Calculated properties

## α-cristobalite SiO2(101) with 4.9 Si-H per nm², etch step (*O)3SiH + HF(g) + HF(g) → (*O)2SiHF + *OH + HF(g) (HF breaking the Si-O back bond, with a second HF as the proton's relay), 1.63 nm² cell
HSE06-D3(BJ)//r2SCAN+rVV10 with a CCSD(T) cluster correction results
remark: not checked against measurements
combined adsorption energy E_ads of both molecules in the pre-reaction complex (negative if favourable): -0.58 eV
energy of the separated products relative to the separated reactants: 0.14 eV
reaction energy from separated reactants to adsorbed products: -0.17 eV

## H/Si(111) at a coverage of one H on every top-layer Si atom, etch step (*Si)3Si(OH) + H2O(g) + H2O(g) → (*Si)2Si(OH)2 + *SiH + H2O(g) (H2O breaking the Si-Si back bond, with a second H2O as the proton's relay), 1.15 nm² slab model
HSE06-D3(BJ)//r2SCAN+rVV10 results
remark: not checked against measurements
combined adsorption energy E_ads of both molecules in the pre-reaction complex (negative if favourable): -0.86 eV
energy of the separated products relative to the separated reactants: 0.06 eV
ΔEr for the most favorable site identified (isolated reactants → isolated products): -0.03 eV
reaction energy from separated reactants to adsorbed products: -0.20 eV
desorption energy of the gas-phase product: 0.26 eV

## a-Si3N4 surface at coverages of 4.3 nm⁻² for NH2 and 4.3 nm⁻² for NH, etch step (*N)3SiF + HF(g) + H2O(g) → (*N)2SiF2 + *NH + H2O(g) (HF breaking the Si-N back bond, with H2O as the proton's relay), at the silicon atom that originally has one 1.61 Å Si-F bond and 1.74, 1.74 and 1.75 Å Si-N bonds, losing the 1.74 Å bond, 1.16 nm² per cell
RPBE//r2SCAN+rVV10 results
remark: not checked against measurements; one patch of a glass that a learned potential made; one site of one small amorphous model; the surface is metastable, as it has a lower form
combined adsorption energy E_ads of both molecules in the pre-reaction complex (negative if favourable): -0.58 eV

## 4H-SiC(0001) with one OH bonded to every surface silicon atom, etch step (*C)3Si(OH) + HF(g) + H2O(g) → (*C)2SiF(OH) + *CH + H2O(g) (HF breaking the Si-C back bond, with H2O as the proton's relay), 0.98 nm² slab model
rev-vdW-DF2//r2SCAN+rVV10 results
remark: not checked against measurements; on the hexagonally stacked one of this polytype's two terraces
combined adsorption energy E_ads of both molecules in the pre-reaction complex (negative if favourable): -0.97 eV
energy of the separated products relative to the separated reactants: 1.71 eV
ΔEr for the most favorable site identified (isolated reactants → isolated products): 1.48 eV
reaction energy from separated reactants to adsorbed products: 1.29 eV

## aminated m-HfO2(001) with 3.8 bridging NH2 and 3.8 bridging OH per nm², etch step *Hf + *NH2 + HF(g) + H2O(g) → *Hf-F + H2O(g) + NH3(g) (HF turning NH2 into NH3, with H2O as the proton's relay), A = 1.06 nm² per surface cell
r2SCAN+rVV10 results
remark: not checked against measurements; the surface is metastable, as it has a lower form
combined adsorption energy of the two reactant molecules before reaction (negative = exothermic): -1.26 eV
net reaction energy including product desorption, relative to the separated reactants: -0.30 eV
E_rxn at the best site found, isolated reactants to isolated products: -1.10 eV
reaction energy from the separated reactants to the adsorbed products, before desorption: -2.17 eV

## Si0.5Ge0.5(100)-(2×1) with one H per dimer atom, etch step (*Ge)2Ge(OH)2 + H2O(g) + H2O(g) → (*Ge)Ge(OH)3 + *GeH + H2O(g) (H2O breaking the Ge-Ge back bond, with a second H2O as the proton's relay; once the site has reacted with 1 H2O), A = 1.22 nm² per surface cell
rev-vdW-DF2//r2SCAN+rVV10 results
remark: not checked against measurements; one random arrangement of the alloy
combined adsorption energy of the two reactant molecules before reaction (negative = exothermic): -0.99 eV
net reaction energy including product desorption, relative to the separated reactants: 0.36 eV
E_rxn at the best site found, isolated reactants to isolated products: 0.25 eV
reaction energy from the separated reactants to the adsorbed products, before desorption: -0.10 eV
product desorption energy: 0.46 eV

## AlN(10-10) surface terminated by one NH2 per top-layer Al and one H per top-layer N, reaction N-AlMe2* + NH3 + NH3 → N-AlMe(NH2)* + CH4 + NH3 (co-reactant's ligand exchange; following N-H* + AlMe3 → N-AlMe2* + CH4; the grafted Al is bonded to one N and one NH2 of the surface), lateral cell area of 0.93 nm²
HSE06-D3(BJ)//r2SCAN+rVV10 results
remark: not checked against measurements
ΔE_coads, both molecules before reaction, negative means bound: -0.80 eV
overall reaction energy, from separated reactants to separated products: -0.52 eV
energy of the separated products relative to the separated reactants, at the best site found: -1.10 eV
reaction energy from separated reactants to adsorbed products, before desorption: -1.25 eV
combined desorption energy of both gas-phase products: 0.73 eV

## a-Al2O3 surface at a coverage of 7.2 F nm⁻², etch step *AlF2 + *O + HF(g) + H2O(g) → *AlF2-F + *O-H + H2O(g) (HF splitting its H-F bond over AlF2 and O, with H2O as the proton's relay), Al site with initial bonds d(Al–F) = 1.65 and 1.72 Å, d(Al–O) = 1.79 and 1.82 Å, A_cell = 1.11 nm²
RPBE//r2SCAN+rVV10 results
remark: not checked against measurements; one patch of a glass that a learned potential made; one site of one small amorphous model; the surface is metastable, as it has a lower form
combined adsorption energy E_ads of both molecules in the pre-reaction complex (negative if favourable): -1.53 eV